Fe7Co4Ga (space group P-1) was studied in DFT-r2SCAN, where its specific surface energy of the easiest face in its most favourable termination equals 1.55 J m-2 and its electron work function for the energetically most favorable surface orientation and termination equals 4.46 eV.